Computed values

DD-PBE0 on HSE06 geometries gives a defect pair of a Sn-on-In substitution and a N-on-O substitution in cubic diindium trioxide (charge +1, spin 1/2, on the In site with 6 O at a mean 2.18 Å, about C1 symmetry, nucleus: In with 5 O at 2.09 to 2.24 Å and 1 N at 2.51 Å, 2.51 Å from the atom with the most spin) a quadrupole coupling eQVzz/h of ¹¹⁵In of -155 MHz and a net spin on the atom (in its Voronoi cell) of 0.013 electrons.